At the r2SCAN+rVV10 level, bis(ethylcyclopentadienyl)ruthenium adsorbed on a full inhibitor layer of (diethylamino)trimethylsilane (bound by SiMe3(NEt2) + H* → SiC3H9* + C4H11N; 0.7 per nm²) on methylated a-SiO$_{2}$ (SiOCH model) with 2.8 Si-CH$_{3}$ and 1.4 OH per nm² (A = 1.45 nm² per cell) (remark: one patch of a glass that a learned potential made; the slab may have a lower form) shows a shortest hydrogen–oxygen distance, from the molecule to the surface of 2.32 Å, an elevation of the precursor's Ru above the highest non-hydrogen atom of the undisturbed layer of 0.1 Å and a Bader charge of the adsorbate of 0.01 e.